[r2SCAN meta-GGA] CaNiSn (P4/nmm), +2% [001] uniaxial strain: avg. transverse strain ε_T = -0.426 %
[r2SCAN meta-GGA] CoRhNi4Al8 (P2/m): cell length a = 6.914 Å, length of lattice vector b = 4.037 Å, lattice constant c = 7.001 Å, density ρ = 5.530 g/cc, mean distance to the closest neighbouring atom = 2.423 Å, β (conventional cell) = 109.7 deg
[DFT-LDA] C5H4N2O3S2 (P-1), at 1.5 GPa: calculated lowest direct bandgap = 2.142 eV
[r2SCAN meta-GGA] Mn2IrCo2AuAl2 (Imma): DOS within ~0.4 eV of E_F = 0.292 states/eV per atom, spin polarization near E_F = 50.60 %, maximum atom-resolved spin moment = 3.616 μB
[PET-OMat-S (machine-learned potential)] Ba2LaSbO6 (R-3), ε_biax = -0.5% in the (0001) plane: elastic strain energy = 0.474 meV atom⁻¹, mean in-plane normal stress in the tension-positive convention = -0.921 GPa
[DFT-LDA] Co4RuNi (P-6m2): net magnetic moment μ = 1.0 μB per atom
[HSE06+D3(BJ)] C6H4S4 (P-1), at 0.5 GPa (remark: without LO-TO splitting): highest phonon wavenumber at q = 0 (without LO–TO splitting) = 3255 cm^-1
[HSE06 hybrid DFT] Sb2SSe2 (Cc) (remark: doubtful: it includes the strain energy of another functional's geometry): formation energy per atom = -0.1 eV atom⁻¹
[HSE06 hybrid DFT] chalcopyrite CuGaS2, -2% [110] uniaxial strain: calculated lowest direct bandgap = 2.246 eV, elastic strain energy = 2.547 meV atom⁻¹, uniaxial stress σ (positive in tension) = -2.193 GPa; vs experimental value: unstrained CuGaS2 (chalcopyrite, I-42d): band gap = 2.53 eV (298 K, direct)
[r2SCAN meta-GGA] LiMgIr4Sn4 (Pmm2), ε_biax = +1.5% in the (001) plane: cell length a = 4.400 Å, length of lattice vector b = 4.487 Å, lattice constant c = 9.487 Å, density ρ = 11.30 g/cc, mean distance to the closest neighbouring atom = 2.684 Å, shortest Mg nearest-neighbour distance = 2.757 Å
[r2SCAN meta-GGA] W2MoSiC4 (P3m1), -3% biaxial strain parallel to (0001), zero out-of-plane strain: mean distance to the closest neighbouring atom = 1.930 Å, shortest Si nearest-neighbour distance = 1.833 Å, distance from Si to its farthest first-shell neighbor = 1.895 Å
[DFT-LDA] ZrSnSi2O8 (I-4), ε_biax = -1.5% in the (001) plane (remark: doubtful): hole effective mass m_h* harmonically averaged over directions = 1.600 m_e